[r2SCAN+rVV10] substrate-free film of 12 cation planes cut parallel to (100) from a halite-type MgO crystal (Fm-3m), unpassivated (remark: not checked against measurements): average metal–oxygen bond distance for surface O bonded to 5 cations = 2.10 angstrom, mean Bader charge of 5-coordinate oxygen at the surface = -1.68 e